Calculated properties

compound; symmetry; case; functional; remark; result
GaB2N3; P3m1, no. 156; -; PBEsol; -; calculated Eg 2.52 eV
MgZnO2; P4/nmm, no. 129; +3% uniaxial strain along [100]; PET-OMAD-S (machine-learned potential); -; "E_strain 6.296 meV/atom; axial stress under uniaxial loading (tensile positive) 6.689 GPa"
MnP-type PtGe; Pnma; +1.5% biaxial strain in the (100) plane; PBEsol; without LO-TO splitting; highest phonon wavenumber at q = 0 (without LO–TO splitting) 247 cm-1
In2Ga3P4As; Imm2, no. 44; -; PBEsol+D3(BJ); -; calculated Eg 0.81 eV